Formula  Space group  Case  Method  Remark  Result
Al7P4As2Sb  R3m, #160  -  DFT (r2SCAN)  doubtful: two programs disagree under PBEsol  unit-cell parameter c 68.44 Å
Sn4SeTe7  Cm, #8  cell parameters taken from Mo4SeTe7  HSE12s  -  computed band gap 0.00 eV
potassium bisulfide  P1, #1  -  DFT-PBEsol  -  volume per atom 20.6 Å³ per atom
LiCu3  R-3m, #166  -  DFT (r2SCAN)  -  N(E) within ~0.4 eV of E_F 0.275 states/eV per atom; highest Γ-point phonon frequency of the simulation cell 434.9 cm-1